Calculated properties

When the (0001) face of LiMgCl3 in P-31m is calculated with DD-RSH-CAM, with the vacuum from r2SCAN+rVV10, the E_vac − E_VBM (DD-RSH-CAM) is 8.43 eV and the EA (DD-RSH-CAM) is -0.59 eV. We ran DD-RSH-CAM, with the vacuum from r2SCAN+rVV10 on the (0001) face of PbMgGe2Cl14 in P-31c (against: Si) and found that its E_vac − E_VBM (DD-RSH-CAM) is 10.44 eV and its EA (DD-RSH-CAM) is 5.42 eV. We ran DD-RSH-CAM, with the vacuum from r2SCAN+rVV10 on the (10-11) face of BaV2O6 in P-31m and found that its E_vac − E_VBM (DD-RSH-CAM) is 8.36 eV and its EA (DD-RSH-CAM) is 4.46 eV. When the (010) surface of TlBi4O4Cl7 in C2221 is calculated with DD-RSH-CAM, with the vacuum from r2SCAN+rVV10, the E_vac − E_VBM (DD-RSH-CAM) is 8.45 eV and the EA (DD-RSH-CAM) is 4.87 eV.